Simulation summary

Q: What does r2SCAN+D4 give for C11H7N in P2_1 (+2.25% biaxial strain in the (001) plane, other dimensions held)?
A: The electron effective mass m* is 3.58 m_e.

Task: estimate the GGA-PBEsol result for the Fe-Ir compound FeIr3 in Pm-3m (on the lattice of UIr3).
Answer: magnetic moment per atom 0.88 μB/atom

Q: What does r²SCAN give for the Ni-Cu compound NiCu5 in P2/m (remark: doubtful: it includes the strain energy of another functional's geometry)?
A: The formation energy from the elements is 0.01 eV/atom.

Task: estimate the PET-MAD-S 1.6+D3(BJ) (machine-learned potential) result for Sr2TeSe2 in I4/mmm (at 2 GPa).
Answer: cell volume per atom 28.7 Å³/atom

Task: estimate the r²SCAN result for TiP-type HfAs in P63/mmc (+2% biaxial strain in the (0001) plane).
Answer: cell volume per atom 20.1 Å³/atom

Task: estimate the GGA-PBEsol result for the Mg-Zr-Zn compound MgZrZn in P4/nmm.
Answer: average DOS within approximately ±0.2 eV of the Fermi level 0.565 states/eV per atom

Task: estimate the BEEF-vdW result for the Ta-Mo-Os compound Ta2MoOs in Fm-3m (+3% biaxial strain in the (111) plane).
Answer: average DOS within approximately ±0.2 eV of the Fermi level 0.262 states/eV per atom, Fermi-surface average of v_F 4.646 10⁵ m/s, energy relative to the unstrained structure 38.43 meV/atom and average in-plane stress (tensile positive) 12.17 GPa

Task: estimate the r²SCAN result for RbMg4Sb3 in P4/mmm (-1% uniaxial strain along [001]).
Answer: theoretical E_g^dir 1.403 eV

Task: estimate the HSE result for MgTaAg6 in P4/mmm.
Answer: softest optical mode frequency at q = 0 (negative if unstable) 71.14 cm⁻¹

Task: estimate the HSE result for BeNa2GeO4 in I-4.
Answer: formation energy from the elements -2.08 eV/atom

Q: What does GW (G0W0@r2SCAN) give for AgGaSO in Pc (P1 order with 50% unlike pairs)?
A: The theoretical energy band gap is 1.61 eV.

Task: estimate the GGA-PBEsol result for hafnium gallium germanide (Hf5Ga2Ge3) in R-3m.
Answer: cell volume per atom 19.7 Å³/atom